SevenNet-0 (machine-learned potential) run on TaAl₁₂ (Im3̄, #204) (remark: without LO-TO splitting) finished: highest Γ-point phonon frequency = 296 cm^-1
MACE-MPA-0 (machine-learned potential) run on La4PdZnO8 (C2/m) (remark: without LO-TO splitting) finished: highest Γ-point phonon frequency = 712 cm^-1